InGaZnO$_{4}$ glass, reaction Zn-O + H2 → Zn-H + H-O of one molecule with one Zn-O bond, one typical scissile bond of 2.06 Å, first coordination shell of the attacked Zn: 5 O, of the leaving O: 2 Zn, 2 In at 84°, 115° and 138° from the bond by r2SCAN+rVV10 (remark: a learned potential made the glass; reducing the cations instead may be far more favourable) -> ZPE correction to the barrier measured from the separated reactants (free gas and empty glass) 0.12 eV
clean InN(0001) with a 2×2 In-adatom reconstruction, reaction PH3(g) → PH2* + H* (dissociative adsorption; PH2 goes to the In rest atom and H to the In adatom) at an adatom and the nearest rest atom (bare In and bare In), surface cell area 1.30 nm² by r2SCAN+rVV10 (remark: its electronic state is in doubt) -> ZPE correction to the transition state energy, referenced to the separated reactants -0.07 eV, zero-point vibrational contribution to the energy of reaction, with the separated reactants as the zero of energy and the product as the final state -0.01 eV